Computed values

At the Meep, on r2SCAN+rVV10 with the gap of HSE06 level, baddeleyite-type TaON (gap: HSE06, wavelength: 633, pitch: 285, height: 948) shows a metalens zone efficiency at 633 nm of 87.5 %.
At the r2SCAN+DMFT at 600 K with a fixed double counting level, Ga1 Mn1 Ni2 [#139] (double counting: fixed, kelvin: 600) shows a thermoelectric power factor S²σ of the paramagnetic phase at 600 K from DMFT of 0.0 μW/(cm K²).
At the r2SCAN meta-GGA level, Pd3 Sr1 Tl2 [#191] shows a total magnetic moment per atom of 0.00 μB per atom.
At the r2SCAN meta-GGA level, Mn3 Sn2 [#62] shows a bulk modulus B0 of 67 GPa.